{"compound": "Cd2I3Cl3", "space_group": "C2", "method": "HSE06", "calculated band gap [eV]": 3.33}
{"compound": "Ag2BGaSeTe3", "space_group": "P1", "method": "GGA-PBEsol", "calculated band gap [eV]": 0.69}
{"compound": "Pb3Nb2O8", "space_group": "R-3m", "experiment": "Pb3Nb2O8 (phase not stated): band gap = 2.72 eV", "method": "evGW0@r²SCAN", "calculated band gap [eV]": 4.01}
{"compound": "HgCd4STe4", "space_group": "R3m", "system": "+0.8% biaxial strain in the (0001) plane", "method": "HSE06", "calculated band gap [eV]": 0.74}
{"compound": "As2K3Na6P", "space_group": "Immm", "system": "+3% biaxial strain in the (010) plane", "method": "HSE06", "calculated band gap [eV]": 1.09}
{"compound": "Cd4SnS3Se2", "space_group": "Imm2", "method": "HISS", "calculated band gap [eV]": 0.00}
{"compound": "cubic TiS2", "space_group": "Fd-3m", "system": "-0.75% biaxial strain in the (110) plane", "experiment": "unstrained TiS2 (P-3m1): band gap = 0.2 eV (approximate, degenerate semiconductor)", "method": "OFR2", "calculated band gap [eV]": 0.00}
{"compound": "K3Sr3P2Sb", "space_group": "P-62m", "method": "evGW0@r²SCAN", "calculated band gap [eV]": 1.32}